First-principles data

With r²SCAN on r²SCAN+rVV10 geometries, we obtain for the reaction Si-O + HF → Si-F + H-O of one molecule with one Si-O bond in densified glassy SiO2 (a single typical 1.63 Å bond between the attacked Si (bound to 4 O) and the leaving O (bound to 2 Si, bond angle 131°)) (remark: barely checked against measurements; the glass is a bond-switching model; probably about 0.2 eV too low, to judge by coupled cluster on molecules; the highest of 2 saddles) a transition-state energy (relative to the free gas and the empty glass) of 1.19 eV and an activation barrier (from the molecule's lowest state beside the bond) of 1.43 eV.
Calculations on the reaction Ru(dmbd)(CO)3 → Ru(dmbd)(CO)3* (between the inhibitors; Ru(dmbd)(CO)3 = tricarbonyl(2,3-dimethylbutadiene)ruthenium) at a full inhibitor layer of ethanol (bound by EtOH → C2H5O* + ½ H2; 5.7 per nm²), less one molecule per cell, on clean (0001) surface of ruthenium (A = 1.57 nm² per cell) with rev-vdW-DF2//r²SCAN+rVV10 (remark: not checked against measurements; the inhibitors move aside, over an unknown barrier; the top may be a constrained point on the way into the layer) yield a transition-state energy (relative to the separated reactants) of 1.45 eV and an activation barrier (from the adsorbed state) of 1.78 eV.
Calculations on the reaction HfCl4 → HfCl3* + Cl* at a full inhibitor layer of (dimethylamino)trimethylsilane (bound by SiMe3(NMe2) + H* → SiC3H9* + C2H7N; 2.5 per nm²), less one molecule per cell, on amorphous HfO2 with 6.7 OH/nm² (A = 1.19 nm² per cell) with rev-vdW-DF2//r²SCAN+rVV10 (remark: not checked against measurements; an unconfirmed saddle; one patch of a glass that a learned potential made) yield a transition-state energy (relative to the separated reactants) of -1.20 eV, an activation barrier (from the adsorbed state) of 0.86 eV and a shift of the transition-state energy by the inhibitor (inhibited less uninhibited surface, each at its best site) of 0.56 eV.
With optB88-vdW//r²SCAN+rVV10, we obtain for the reaction Hf(OtBu)4 → Hf(OtBu)3* + OtBu* (Hf(OtBu)4 = tetrakis(tert-butoxo)hafnium) at a full inhibitor layer of 3-hexyne (bound by hexyne → C6H9* + ½ H2; 3.4 per nm²) on clean (110) surface of tungsten (A = 1.48 nm² per cell) (remark: not checked against measurements; a surface atom is drawn up, over an unknown barrier; from a constrained structure, not a true saddle) a transition-state energy (relative to the separated reactants) of 4.22 eV, an activation barrier (from the adsorbed state) of 5.35 eV and a shift of the transition-state energy by the inhibitor (inhibited less uninhibited surface, each at its best site) of 6.64 eV.
With rev-vdW-DF2//r²SCAN+rVV10, we obtain for the reaction [C5HF6O2]* + Ru(EtCp)2 → EtCp* + [C5HF6O2]Ru(EtCp) (Ru(EtCp)2 = bis(ethylcyclopentadienyl)ruthenium) at a full inhibitor layer of hexafluoroacetylacetone (enol) (bound by Hhfac + NH2* → C5HO2F6* + NH3; 1.7 per nm²), less one molecule per cell, on a-Si3N4 slab terminated by NH2 (4.3 nm⁻²) and NH (4.3 nm⁻²) (A = 1.16 nm² per cell) (remark: not checked against measurements; from a constrained structure, not a true saddle; its edge-sharing tetrahedra may be unusually reactive; one patch of a glass that a learned potential made; the slab has a lower form) a transition-state energy (relative to the separated reactants) of 4.57 eV and an activation barrier (from the adsorbed state) of 5.65 eV.
With HSE06-D3(BJ)//r²SCAN+rVV10, we obtain for the reaction [C2H3O2]* + Mo(PhEt)2 → [C2H3O2]Mo(PhEt)* + PhEt (Mo(PhEt)2 = bis(ethylbenzene)molybdenum) at a full inhibitor layer of acetic acid (bound by AcOH + OH* → C2H3O2* + H2O; 5.4 per nm²), less one molecule per cell, on amorphous Al2O3 with 7.2 OH/nm² (A = 1.11 nm² per cell) (remark: not checked against measurements; a higher saddle may lie on the way; an unconfirmed saddle; one patch of a glass that a learned potential made; the reference layer relaxed to a lower form; the slab has a lower form) a transition-state energy (relative to the separated reactants) of 0.93 eV and an activation barrier (from the adsorbed state) of 1.64 eV.